DFT results

bimolecular surface reaction of MoCl₄ and SiH₃ adsorbates to MoCl₃ and SiH₃Cl adsorbates on the (111) face of molybdenum; RPBE//rev-vdW-DF2 (remark: this method puts whole depositions too far uphill); reaction energy for separately adsorbed reactants and products -0.36 eV
Ti(C₂H₅)F₃* + H* → TiF₃* + C₂H₆* on γ-TiAl(110) (Al termination); rev-vdW-DF2 (remark: this method puts whole depositions too far uphill); reaction energy for separately adsorbed reactants and products 0.49 eV
reaction iPr-dad* → CH3CH(CH3)NCHCNCH(CH3)CH3* + H* on Si-terminated CoSi2(111), iPr-dad: 1,4-diisopropyl-1,4-diazabutadiene; optB88-vdW//rev-vdW-DF2 (remark: not checked against measurements); reaction energy for separately adsorbed reactants and products -0.10 eV
Si(001)-(2×1), bare except at the reaction site, reaction SnH2* → SnH* + H* (decomposition of an adsorbed fragment; the group's H moves to a surface Si atom that is bonded to its site) bridging neighbouring atoms of two dimers in one row (Si and Si), in-plane supercell area 2.36 nm²; HSE06-D3(BJ)//r²SCAN+rVV10 (remark: not checked against measurements); energy of reaction to the product, lowest-energy site found -0.86 eV
H₂O* dissociation into OH* + H* on ScSi(010) (Sc/Si termination, c < a < b setting); r²SCAN+rVV10//rev-vdW-DF2 (remark: not checked against measurements); reaction energy for separately adsorbed reactants and products -1.40 eV
OH-terminated amorphous SiO₂ (4.1 OH nm⁻²), reaction O-H* + WCl5 → O-WCl4* + HCl, in-plane cell area 1.45 nm²; r²SCAN+rVV10 (remark: not checked against measurements; one patch of a glass that a learned potential made; the slab has a lower form); reaction energy to the adsorbed products, relative to the separated reactants -0.67 eV; energy of the separated products relative to the separated reactants -0.64 eV; ΔE, separated reactants → separated products, annealed surface -0.79 eV; energy of desorption of the volatile product 0.02 eV
clean Ru(0001) surface, reaction HfCl4 → HfCl3* + Cl* at a full inhibitor layer of benzenethiol (bound by PhSH → C6H5* + S* + ½ H2; 1.9 per nm²), in-plane cell area 1.57 nm²; optB88-vdW//r²SCAN+rVV10 (remark: not checked against measurements; the inhibitors move aside, over an unknown barrier); reaction energy to the adsorbed products, relative to the separated reactants -0.84 eV
Al(C₂H₅)Cl₂* → AlCl₂* + C₂H₅* on Al/Co-terminated CoAl(110); optB88-vdW//rev-vdW-DF2 (remark: this method puts whole depositions too far uphill); reaction energy for separately adsorbed reactants and products -0.10 eV
amorphous Si₃N₄ with 4.3 × 10¹⁴ F/cm² and 4.3 × 10¹⁴ NH/cm², reaction F* + Hf(NMe2)4 → NMe2* + HfF(NMe2)3 (Hf(NMe2)4 = tetrakis(dimethylamido)hafnium), in-plane cell area 1.16 nm²; r²SCAN+rVV10 (remark: not checked against measurements; its edge-sharing tetrahedra may be unusually reactive; one patch of a glass that a learned potential made; the gaseous product is hardly bound there; the slab has a lower form); reaction energy to the adsorbed products, relative to the separated reactants -0.44 eV
Si₀.₅Ge₀.₅(100)(2×1) at 1 ML Cl coverage (one Cl on each dimer atom), reaction PCl3 → PCl2* + Cl* (opening one of the surface's Si-Ge bonds), in-plane cell area 1.22 nm²; optB88-vdW//r²SCAN+rVV10 (remark: not checked against measurements; one random arrangement of the alloy); reaction energy to the adsorbed products, relative to the separated reactants 0.49 eV
cyclo[CH₂CH₂CH₂CHCH₂CH₂CHCH]* → cod* + H* on Rh(111), cod: 1,5-cyclooctadiene; rev-vdW-DF2 (remark: not checked against measurements); reaction energy for separately adsorbed reactants and products -0.30 eV
the reaction HCl* + O* → OH* + Cl* on Al-terminated θ-CuAl2(001); RPBE//rev-vdW-DF2 (remark: not checked against measurements); reaction energy for separately adsorbed reactants and products -0.69 eV
amorphous HfO2 with 6.7 OH per nm², reaction [C2F3O2]* + HfCp(NMe2)3 → NMe2* + [C2F3O2]Hf(C5H5)(NMe2)2* (HfCp(NMe2)3 = (cyclopentadienyl)tris(dimethylamido)hafnium) at a full inhibitor layer of CF3COOH (bound by CF3COOH + OH* → C2O2F3* + H2O; 4.2 per nm²), 1.19 nm² cell; optB88-vdW//r²SCAN+rVV10 (remark: not checked against measurements; one patch of a glass that a learned potential made); reaction energy to the adsorbed products, relative to the separated reactants -0.61 eV
cleavage of hydrogen from surface-bound SiH₃CH₃, with SiH₂CH₃ and H both staying adsorbed, on tetragonal MoSi₂(112) terminated by silicon; rev-vdW-DF2 (remark: not checked against measurements); reaction energy for separately adsorbed reactants and products -1.07 eV
amorphous SiN:H network in which H makes up 20% of the atoms (Si₄₄N₆₂H₂₆ cell), reaction Si-N + NH3 → Si-NH2 + H-N of one molecule with one Si-N bond, single typical site: bond length 1.72 Å, Si under attack with 4 N neighbors, departing N with 3 Si neighbors and angles to the bond of 123° and 147°; r²SCAN on r²SCAN+rVV10 geometries (remark: the same calculation in r2SCAN+rVV10 missed its lab check on reaction energies; the glass is a bond-switching model; other bonds change too; the attacked bond doesn't fully break); energy of reaction from the separated gas molecule and glass, negative when energetically favored 3.22 eV
surface reaction CH₃C(C)O_ads → CH₃CO_ads + C_ads over Ni(111); rev-vdW-DF2 (remark: not checked against measurements); reaction energy for separately adsorbed reactants and products 0.48 eV
cyclo[CH(CH₂CH₃)CH₂CH₂CH₂CH₂]* → cyclo[C(CH₂CH₃)CH₂CH₂CH₂CH₂]* + H* on the Si-terminated (111) surface of NiSi₂; rev-vdW-DF2 (remark: not checked against measurements); reaction energy for separately adsorbed reactants and products -0.25 eV
clean Cu(111) surface, reaction Ru(EtCp)2 → C14H17Ru* + H* (by C-H scission; Ru(EtCp)2 = bis(ethylcyclopentadienyl)ruthenium) at a full inhibitor layer of ethanol (bound by EtOH → C2H5O* + ½ H2; 4.7 per nm²), in-plane cell area 1.48 nm²; optB88-vdW//r²SCAN+rVV10 (remark: not checked against measurements; the inhibitors move aside, over an unknown barrier); reaction energy to the adsorbed products, relative to the separated reactants 0.37 eV
CH₂(ads) → CH(ads) + H(ads) on Al-terminated Al₃Ti(110); rev-vdW-DF2 (remark: not checked against measurements); reaction energy for separately adsorbed reactants and products 0.23 eV
Al(CH₃)₃F(ads) → Al(CH₃)₃(ads) + F(ads) on Al-terminated RuAl(100); r²SCAN+rVV10//rev-vdW-DF2 (remark: this method puts whole depositions too far uphill); reaction energy for separately adsorbed reactants and products 0.34 eV
Al–Me-amd bond scission in Al(Me-amd)(C₂H₅)* to Al(C₂H₅)* + Me-amd* on the Al/Ni-terminated NiAl(110) slab, Me-amd: N,N'-dimethylacetamidinate; RPBE//rev-vdW-DF2 (remark: this method puts whole depositions too far uphill); reaction energy for separately adsorbed reactants and products 0.25 eV
BPSG oxide with atomic ratios B/Si = 3/14 and P/Si = 2/14 (simulation cell Si₂₈B₆P₄O₇₅), reaction B-O + H2O → B-OH + H-O of one molecule with one B-O bond, 3 typical bonds, averaged; r²SCAN on r²SCAN+rVV10 geometries (remark: the same calculation in r2SCAN+rVV10 missed its lab check on reaction energies; the glass is a bond-switching model); energy of reaction from the separated gas molecule and glass, negative when energetically favored -0.10 eV
clean Co(0001) surface, reaction Ru(EtCp)2 → C14H17Ru* + H* (by C-H scission; Ru(EtCp)2 = bis(ethylcyclopentadienyl)ruthenium) at a full inhibitor layer of acetylacetone (enol) (bound by Hacac → C5H7O2* + ½ H2; 2.7 per nm²), less one molecule per cell,, in-plane cell area 1.47 nm²; rev-vdW-DF2//r²SCAN+rVV10 (remark: not checked against measurements; the inhibitors move aside, over an unknown barrier); reaction energy to the adsorbed products, relative to the separated reactants -0.56 eV
conversion of adsorbed Ir(CH₂CHCH₂)₂ and adsorbed hydrogen into adsorbed Ir(CH₂CHCH₂) and adsorbed CH₃CHCH₂ on Ir(111); RPBE//rev-vdW-DF2 (remark: this method puts whole depositions too far uphill); reaction energy for separately adsorbed reactants and products -0.27 eV